formula	system	method	remark	result
regular Si-Si bond with added F near the interface of SiO2 on Si0.5Ge0.5(001) strained to Si	1.6 Å into the Si0.5Ge0.5 from interface 1	HISS	one site in one model; not checked against measurements	passivation reaction energy (negative if exothermic) exchanging atoms with F2 molecules (Fermi level at mid-gap of Si0.5Ge0.5) -3.15 eV; passivation reaction energy (negative if exothermic) from HF, releasing 1/2 H2 (Fermi level at mid-gap of Si0.5Ge0.5) -0.11 eV
N vacancy with added F near the interface of Si3N4 on the polar faces of GaN	5.1 Å into the amorphous Si3N4 from interface 1, the Ga face, (0001), of GaN against Si3N4	DFT (r2SCAN)	one site in one model; includes a wider rearrangement of the stack; not checked against measurements	passivation reaction energy (negative if exothermic) exchanging atoms with F2 molecules (Fermi level at mid-gap of GaN) -3.29 eV; passivation reaction energy (negative if exothermic) from HF, releasing 1/2 H2 (Fermi level at mid-gap of GaN) -0.47 eV